Computed values

formula  space group  theory  result
monoclinic K₂NpS₄Sc  #10  r²SCAN+rVV10  distance between the nearest scandium and sulfur atoms 2.63 angstrom; distance between the nearest neptunium and sulfur atoms 2.78 angstrom; distance between the nearest potassium and sulfur atoms 3.10 angstrom
hexagonal AuLuS₂  #194  r²SCAN+rVV10  distance between the nearest gold and sulfur atoms 2.28 angstrom; distance between the nearest lutetium and sulfur atoms 2.66 angstrom
trigonal S₂SnTi  #156  r²SCAN+rVV10  distance between the nearest titanium and sulfur atoms 2.42 angstrom; distance between the nearest tin and sulfur atoms 2.67 angstrom
triclinic C₂₆H₂₀N₂O₄S₄  #2  r²SCAN+rVV10  distance between the nearest carbon and hydrogen atoms 1.08 angstrom; distance between the nearest carbon and oxygen atoms 1.21 angstrom; minimum C–C interatomic distance 1.37 angstrom; distance between the nearest carbon and nitrogen atoms 1.40 angstrom; distance between the nearest carbon and sulfur atoms 1.69 angstrom
monoclinic Li₂O₅Os  #9  r2SCAN  distance between the nearest osmium and oxygen atoms 1.73 angstrom; distance between the nearest lithium and oxygen atoms 1.89 angstrom
monoclinic Bi₂K₃ScTe₆  #12  r²SCAN+rVV10  distance between the nearest scandium and tellurium atoms 2.97 angstrom; distance between the nearest bismuth and tellurium atoms 3.14 angstrom; distance between the nearest potassium and tellurium atoms 3.45 angstrom
tetragonal BaH₂O  #129  r2SCAN  distance between the nearest oxygen and hydrogen atoms 0.97 angstrom; minimum H–H interatomic distance 2.45 angstrom; distance between the nearest barium and oxygen atoms 2.66 angstrom
hexagonal Ni₂Zn₃Zr  #191  r2SCAN  minimum Zn–Zn interatomic distance 2.44 angstrom; distance between the nearest nickel and zinc atoms 2.47 angstrom; distance between the nearest zirconium and nickel atoms 2.82 angstrom